Calculated properties

| formula | space group | system | method | remark | result |
|---|---|---|---|---|---|
| AgCs2CuTe2 | P-6m2 | - | PBEsol+D3(BJ)+SOC | doubtful: the gap is so narrow that the bands may be inverted | harmonic average of the effective mass of holes over crystal directions 0.092 m_0 |
| Li2MnSe4Si | I-42m | (001) in-plane biaxial strain of +2.25%, no out-of-plane cell relaxation | PBEsol | - | harmonic average of the effective mass of holes over crystal directions 0.737 m_0; largest atomic spin magnetic moment 4.235 Bohr magnetons; strain energy per atom 6.451 meV per atom; average in-plane stress (tensile positive) 2.012 GPa |
| CaIn2SiO6 | Cc | -2.4% biaxial strain in the (001) plane | r²SCAN | doubtful | harmonic average of the effective mass of holes over crystal directions 2.187 m_0 |
| Ba2CdSb2 | Cmc21 | - | mTASK | - | harmonic average of the effective mass of holes over crystal directions 0.325 m_0 |